Calculated properties

According to ωB97X-D3(BJ), gaseous MeNO2⁺ (doublet, cation of: nitromethane) has a lowest Hirshfeld spin population on one O atom of 0.01 and a highest Hirshfeld spin population on one O atom of 0.90.